DFT results

r2SCAN predicts that Zr on a lattice site (ZrTa) in cubic Ta (tantalum metal) (Im-3m) has a point-defect relaxation volume from a 216-site supercell calculation of 4.1 Å3, a nearest defect atom–Ta distance of 2.92 Å and a Q_Bader(Zr), defect atom of 0.96 e.